Computed values

Zn substituting for Fe in Mg2Fe3P (R-3m) (1 in 12) was studied in HISS (remark: not the ground state), where its electronic DOS in a window of about ±0.4 eV centered on the Fermi energy equals 0.218 states/eV per atom, its spin polarization near the Fermi level equals 4.63 %, its M_tot per cell equals 31.05 Bohr magnetons and its largest atomic spin magnetic moment equals 3.033 Bohr magnetons.
Within PET-OMat-S (machine-learned potential), rhombohedral Cr9MoW3 (#160) is found to have an average volume per atom of 13.1 A^3/atom.
monoclinic AsMo2S2(010) (#11) (9.5 Å thick) was studied in HISS (remark: doubtful: it includes the strain energy of another functional's geometry), where its surface formation energy equals 1.26 J/m2.
tetragonal Al3LaSc2 (#123) was studied in DFT-LDA, where its electronic DOS in a window of about ±0.2 eV centered on the Fermi energy equals 0.539 states/eV per atom.